DFT results

α-cristobalite SiO2(101) surface with 4.9 single silanol groups per nm², band of the O-H stretch of weakly hydrogen-bonded OH bonded to Si (the higher in wavenumber of 2 such; 2 modes per cell) at the reacting site before the step O-SiMe3* + MoO2Cl2 → O-MoO2Cl* + SiMe3Cl (earlier: SiMe3(NMe2) binds at O-H and loses NMe2 as HNMe2), lateral cell size 1.6 nm² by rev-vdW-DF2 → mean length of the bonds involved in the stretch 0.977 Å